Calculated properties

We ran r2SCAN+rVV10 on the ligand transfer F* + SiHCl(CH3)2 → Cl* + SiHF(CH3)2, which hands Cl to a top Zn atom (originally bonded to 4 F and 1 O) on (10-10) surface of fluorinated wurtzite-type ZnO, 11.9 F atoms/nm² (periodic surface cell, 1.34 nm² in area) (remark: not checked against measurements; the surface is metastable, as it has a lower form) and found that its energy of the lowest-energy bound state located relative to the separated reactants is -1.66 eV and its energy of the separated products relative to the most strongly bound state found is 0.73 eV.